Calculated properties

GGA-PBEsol predicts that orthorhombic InGaAsBi (space group Pmm2, #25) (on the lattice of InGaAsSb) has a mean distance to the nearest neighbour of 2.570 Å and a mean distance from the Bi site to its 4 nearest neighbours of 2.735 Å.
GGA-PBEsol predicts that hexagonal Ca-Mg-Nb compound CaMg14Nb (space group P-6m2, #187) (+1.6% biaxial strain in the (0001) plane, other dimensions held) has a mean distance to the nearest neighbour of 3.077 Å, a shortest distance from Ca to its first shell of neighbours of 3.261 Å and a longest distance from Ca to its first shell of neighbours of 3.262 Å.
rVV10 predicts that tetragonal lead cadmium sulfide PbCdS2 (space group P4/mmm, #123) (on the lattice of SnCdS2) has a mean distance to the nearest neighbour of 2.853 Å and a mean distance from the Pb site to its 6 nearest neighbours of 2.854 Å.
r²SCAN predicts that a sheet of WS2 (-0.75% biaxial strain in its plane) has a mean distance to the nearest neighbour of 2.404 Å, a height between the outermost atoms of 3.134 Å, a shortest distance from W to its first shell of neighbours of 2.404 Å and a longest distance from W to its first shell of neighbours of 2.404 Å.
GGA-PBEsol predicts that orthorhombic Fe-Co-Pt-Ni compound FeCo3PtNi3 (space group Pmm2, #25) (+2.4% uniaxial strain along [010], other dimensions held) has a mean distance to the nearest neighbour of 2.479 Å, a shortest distance from Co to its first shell of neighbours of 2.455 Å and a longest distance from Co to its first shell of neighbours of 2.621 Å.
GGA-PBE gives an atomically thin sheet of Sb2SeS2 a mean distance to the nearest neighbour of 2.503 Å, a height between the outermost atoms of 3.174 Å, a lattice constant a of 4.542 Å, a lattice constant b of 13.17 Å and a mean distance from the Sb site to its 3 nearest neighbours of 2.535 Å.
GGA-PBEsol gives an atomically thin sheet of vanadium platinum selenide VPtSe4 (on the lattice of ZrPtSe4) a mean distance to the nearest neighbour of 2.499 Å, a height between the outermost atoms of 2.874 Å and a mean distance from the V site to its 6 nearest neighbours of 2.522 Å.
r²SCAN gives TiVSi2 (space group Pmm2) (+2.4% biaxial strain in the (010) plane, other dimensions held) a mean distance to the nearest neighbour of 2.555 Å, a shortest distance from V to its first shell of neighbours of 2.523 Å and a longest distance from V to its first shell of neighbours of 2.922 Å.